First-principles data

* BaRh₂Ti₂ (space group I4/mmm): DFT-r2SCAN E_surf for the lowest-energy termination of the most easily formed face 0.07 J/m², work function Φ for the most stable facet and termination 2.04 eV
* P₄ThY₃ (space group I4/mmm): DFT-r2SCAN net magnetic moment μ 0.00 μB/atom
* Li2TeO4 (space group P2/c): DFT-r2SCAN density ρ 4.56 g/cm^3, cohesive energy 4.02 eV/atom [measured: Li2TeO4 (tetragonal, distorted inverse spinel, P4122): density 4.48 g/cm³ (measured density)]
* Br₆PbTh (space group P6̄), Se_Br center: the study of a defect (r²SCAN+rVV10, against HSE06's band edges) mid-gap defect formation energy in the most favourable chemical-potential limit 0.29 eV
* Rh2P (space group Fm-3m): r²SCAN+rVV10 density ρ 9.49 g/cm^3, energy above the lowest-energy combination of other phases -207 meV atom⁻¹, cohesive energy 5.90 eV/atom, electronic DOS g(E_F) 0.30 per eV per atom [measured: density 9.13 g/cm³ (cubic)]
* (101̄1)-oriented 4H-germanium surface: r²SCAN+rVV10 electron affinity at the semilocal level 4.26 eV, semilocal IP 4.54 eV [measured: Ge (Fd-3m): ionisation energy 4.8 eV (300 K, photoelectric threshold); Ge (cubic, Fd-3m): electron affinity 4.13 eV]
* 33% GaSb-alloyed AlSb:Zn (N_Zn = 10^19.9 cm⁻³, T_growth = 700 °C, anion share = 0.6): HSE (33% exact exchange) defect energies in mass action log10 of the hole concentration in cm⁻³ 19.90, log10 of the compensating charge concentration in cm⁻³ 16.5, supersaturation expressed as a chemical potential difference -0.165 eV
* (211)-oriented zinc-blende ZnPo surface: r²SCAN+rVV10 surface energy 0.49 J/m²
* actinium phosphide (AcP) (space group Fm3̄m): r²SCAN+rVV10 volume per atom 31.1 A^3/atom
* HgU2O7 (space group C2/m): r²SCAN+rVV10 net magnetic moment μ 0.00 μB/atom
* BiBrCaO₂ (space group I4mm): DFT-r2SCAN volume per atom 19.8 A^3/atom
* Ba₂Cu₃Si (space group P6/mmm): DFT-r2SCAN E_f -0.11 eV/atom
* LaNiSnH (space group Pnma): r²SCAN+rVV10 E_f -0.67 eV/atom
* CaF₈SrZn₂ (space group I4̄): r²SCAN+rVV10 E_f -3.43 eV/atom
* Ca₂Cl₆Se₃Sr₄ (space group C2/m): r²SCAN+rVV10 calculated direct gap E_g^dir 4.22 eV
* Ga₂Pt₄SbTeZr₄ (space group I4̄), treated as non-magnetic: DFT-r2SCAN volume per atom 20.9 A^3/atom